DFT results

1. BCu2InSe4 (space group I-4): LDA theoretical minimum direct band gap 0.462 eV